First-principles data

Crystal  Symmetry  Functional  Calculated energy gap [eV]
MgTi2N3  P-3m1  DFT-r2SCAN  0.00